First-principles data

At the r2SCAN level, LaMg9Ag2 (I4_1/amd, tetragonal) shows a V/N of 22.7 Å³/atom.
According to r2SCAN, MgRu6As4 (P-6m2) has a R(450 nm) of 44 %, a R(550 nm) of 50 %, a R(633 nm) of 54 % and a R(650 nm) of 54 %.
According to r2SCAN+U+rVV10, Cs2Mn3Cl8 (C2/m, monoclinic) has a shortest Mn–Cl bond length of 2.51 Å and a shortest Cs–Cl bond length of 3.33 Å.
At the r2SCAN+rVV10 level, NaIn2I3 (Immm) shows a m_e*[001] of 0.33 m_0, a b-axis electron effective mass of 0.45 m_0 and an electron mass parallel to the a-axis of 0.51 m_0.
According to r2SCAN, Mg4Pt2GaSi (P-6m2, hexagonal) has a real part of the dielectric function at 633 nm of 4.7 and an ε″(633 nm) of 18.
According to r2SCAN, TiNb2Te4 (C2/m, monoclinic) has a bulk modulus B of 68 GPa.
According to r2SCAN+rVV10, C9H10N4S2 (P-1, triclinic) has a mean net atomic charge of C from Bader analysis of 0.35 e, a mean net atomic charge of H from Bader analysis of 0.17 e, a mean net atomic charge of N from Bader analysis of -1.32 e and a mean net atomic charge of S from Bader analysis of 0.23 e.
At the r2SCAN level, LaOs2Si2 (I4/mmm, tetragonal) shows a shear modulus G of 87.7 GPa, a modulus of elasticity in tension of 218 GPa, a Poisson's coefficient ν of 0.24, a ρ_calc of 10.6 g/cm3, a bulk modulus of 135 GPa and a universal elastic anisotropy index of 0.26.
According to r2SCAN+rVV10, Gd6IrCl10 (P-1, triclinic) has a gadolinium 5d occupation number per atom of 1.7, an occupied Gd 5d band center relative to the valence band maximum of -3.61 eV, a gadolinium 4f occupation number per atom of 7.1, an occupied Gd 4f band center relative to the valence band maximum of -6.17 eV, an iridium 5d occupation number per atom of 7.7 and an occupied Ir 5d band center relative to the valence band maximum of -3.20 eV.
At the r2SCAN level, Sc3PtAl3Ge2 (P-62m, hexagonal) shows an electric field gradient V_zz at Sc of 0.59 ×10²¹ V/m², an electric field gradient asymmetry η at the scandium nucleus of 0.89, a Sc NQCC (absolute value) of 3.12 MHz, a highest zero-field quadrupole resonance frequency of the Sc nuclei of 0.613 MHz, an electric field gradient V_zz at Al of -1.76 ×10²¹ V/m² and an electric field gradient asymmetry η at the aluminum nucleus of 0.51.
According to r2SCAN, PdPtZn (Cmcm, orthorhombic) has a theoretical band gap E_g of 0.00 eV.
According to r2SCAN, Y2(SO4)3 (R-3c, rhombohedral) has a mean net atomic charge of Y from Bader analysis of 2.41 e, a mean net atomic charge of S from Bader analysis of 4.17 e and a mean net atomic charge of O from Bader analysis of -1.44 e.
At the r2SCAN level, Cs2LuF5 (C2/m, monoclinic) shows an electron effective mass m* of 0.48 m_0.
At the r2SCAN+U level, CsMnGa2(PO4)3·2H2O (C2/c, monoclinic) shows a cesium 5p occupation number per atom of 6.0, an occupied Cs 5p band center relative to the valence band maximum of -6.71 eV, a manganese 3d occupation number per atom of 5.2, an occupied Mn 3d band center relative to the valence band maximum of -1.73 eV, a gallium 4s occupation number per atom of 0.5 and an occupied Ga 4s band center relative to the valence band maximum of -8.65 eV.
According to r2SCAN shifted to the HSE06 gap + spin-orbit coupling, Bi4O4ICl3 (P4mm, tetragonal) has a zero-frequency electronic refractive index of 2.52, an optical permittivity ε_opt of 6.36, a RI at 589 nm of 2.70, a long-wavelength birefringence of 0.210, a Δn(589 nm) of 0.262 and an energy at which direct absorption first reaches 1 per micrometre of 2.66 eV.
At the HSE06 level, Co4PdS8 (C2/m, monoclinic) shows a theoretical band gap E_g of 0.00 eV.